Calculated properties

At the BEEF-vdW, on RPBE's structures level, the GeLaPtSi2 (1 0 0) surface (space group Imm2, no. 44) shows an adsorption energy of H by BEEF-vdW of 0.09 eV, an adsorption energy of CH3 by BEEF-vdW of 0.71 eV and an adsorption energy of H less that of CH3 by BEEF-vdW of -0.61 eV.